Calculated properties

GeSSe (P3m1), -2.4% biaxial strain in the (0001) plane | PBE+D3(BJ) | energy relative to the unstrained cell: 12.39 meV/atom | mean in-plane stress, positive in tension: -3.923 GPa
C, freestanding sheet, biaxial in-plane strain ε = -1.5% | rSCAN | energy relative to the unstrained cell: 18.30 meV/atom | mean in-plane stress, positive in tension: -7.074 N/m
Ga₅AlP₆ (C222, No. 21), +2.4% (001) biaxial strain | GFN1-xTB (tight binding) | energy relative to the unstrained cell: 8.021 meV/atom | mean in-plane stress, positive in tension: 2.340 GPa
ordered NaCl₀.₅Br₀.₅ (R3̄m, No. 166), +1% (101̄0) biaxial strain | GGA-PBE | energy relative to the unstrained cell: 0.341 meV/atom | mean in-plane stress, positive in tension: 0.396 GPa
Mg₃GaAlO₆ (R3m, No. 160), ε = +1.5% along [0001], all other strain components zero | r2SCAN+rVV10 | energy relative to the unstrained cell: 2.006 meV/atom | uniaxial stress, positive in tension: 3.990 GPa
TiO₂ (P6₂22, No. 180), -1% (101̄0) biaxial strain | GFN1-xTB (tight binding) | energy relative to the unstrained cell: 0.864 meV/atom | mean in-plane stress, positive in tension: -0.817 GPa
ordered Sn₀.₂₅Ge₀.₂₅Si₀.₅O₂ (C2, No. 5), uniaxially strained by +1.6% along [100] | SevenNet-0 (machine-learned potential) | energy relative to the unstrained cell: 0.436 meV/atom | uniaxial stress, positive in tension: 0.526 GPa
ZrO₂ (Pca2₁, No. 29), uniaxially strained by +2.25% along [001] | MACE-MPA-0 (machine-learned potential) | energy relative to the unstrained cell: 5.854 meV/atom | uniaxial stress, positive in tension: 7.038 GPa
wurtzite InN, ε = +2.4% along [0001], all other strain components zero | GFN1-xTB (tight binding) | energy relative to the unstrained cell: 3.989 meV/atom | uniaxial stress, positive in tension: 3.029 GPa
Bi₄AsO₄I (C2/m, No. 12), uniaxially strained by +1.5% along [001] | SevenNet-0 (machine-learned potential) | energy relative to the unstrained cell: 0.846 meV/atom | uniaxial stress, positive in tension: 0.853 GPa
HfZr₂V₂N₅ (R3̄m, No. 166), +4.5% (112̄0) biaxial strain | PET-MAD-S 1.6 (machine-learned potential) | energy relative to the unstrained cell: 56.45 meV/atom | mean in-plane stress, positive in tension: 18.04 GPa
Cr₄ZnSiC₂ (P6̄m2, No. 187), -0.8% (0001) biaxial strain | PET-OMAD-S (machine-learned potential) | energy relative to the unstrained cell: 1.382 meV/atom | mean in-plane stress, positive in tension: -2.684 GPa
Fe₃CoNi₈ (P2/m, No. 10), +3% (010) biaxial strain | MACE-MPA-0 (machine-learned potential) | energy relative to the unstrained cell: 14.80 meV/atom | mean in-plane stress, positive in tension: 6.534 GPa
ordered Ta₀.₇₅Nb₀.₂₅C (I4/mmm, No. 139), uniaxially strained by -1.5% along [100] | PET-MAD-S 1.6 (machine-learned potential) | energy relative to the unstrained cell: 5.024 meV/atom | uniaxial stress, positive in tension: -9.742 GPa
PdPtTe₂ (Pmmm, No. 47), uniaxially strained by +1.5% along [001] | PET-OMat-S (machine-learned potential) | energy relative to the unstrained cell: 1.200 meV/atom | uniaxial stress, positive in tension: 0.934 GPa
perovskite KMgF3 (Pm-3m), +3% uniaxial strain along [110] | PBE+D4 | energy relative to the unstrained cell: 3.858 meV/atom | uniaxial stress, positive in tension: 3.039 GPa